Simulation summary

dissociative ionization of gas-phase InCl₃(CO) by electron impact to give InCl₂(CO)⁺ + Cl + 2e⁻
functional: CCSD(T)//ωB97X-D3(BJ)
remark: not checked against measurements
0 K thermochemical limit for the reaction: 11.46 eV

gas-phase dissociative electron attachment e⁻ + SnMe3(OH) → SnMe3 + OH⁻
functional: CCSD(T)//ωB97X-D3(BJ)
remark: not checked against measurements
0 K thermochemical limit for the reaction: 2.38 eV

gas-phase dissociative ionization e⁻ + SiMe(SH) → Si(SH) + CH3⁺ + 2 e⁻
functional: PBE0-D3(BJ)//ωB97X-D3(BJ)
remark: not checked against measurements
0 K thermochemical limit for the reaction: 12.98 eV

the gas-phase dissociative ionization e⁻ + Hf(NMe2)2(OH) → Hf(NMe2)2 + OH⁺ + 2 e⁻
functional: r2SCAN-D4//ωB97X-D3(BJ)
remark: not checked against measurements
0 K thermochemical limit for the reaction: 18.71 eV

dissociative electron capture by gaseous SeF₃ to give SeF₂ + F⁻
functional: B2GP-PLYP-D3(BJ)//ωB97X-D3(BJ)
remark: not checked against measurements
0 K thermochemical limit for the reaction: -0.70 eV

the gas-phase dissociative electron attachment e⁻ + SnCl3(NH2) → SnCl2(NH2)⁻ + Cl
functional: ωB97M-V//ωB97X-D3(BJ)
remark: not checked against measurements
0 K thermochemical limit for the reaction: 0.20 eV

electron-induced loss of a singly charged oxygen cation from gas-phase MoO₂Br leaving neutral MoOBr and 2 free electrons
functional: PBE0-D3(BJ)//ωB97X-D3(BJ)
remark: not checked against measurements
0 K thermochemical limit for the reaction: 19.85 eV

gas-phase ion-pair formation e⁻ + ZnEt2(AsH3) → ZnEt(AsH3)⁺ + C2H5⁻ + e⁻
functional: r2SCAN-D4//ωB97X-D3(BJ)
remark: not checked against measurements
0 K thermochemical limit for the reaction: 8.51 eV